hydroxylated (0001) surface of α-Al₂O₃ with a bridging OH density of 15.3 nm⁻², reaction O-H* + Zr(NEtMe)4 → O-Zr(NEtMe)3* + HNEtMe (first ligand exchange), cell cross-section 1.37 nm² parallel to the surface; r2SCAN+rVV10 (remark: this method missed its lab check on barriers; includes a rearrangement after desorption); maximum uphill energy along the full pathway through desorption, from any state to any later one: 0.46 eV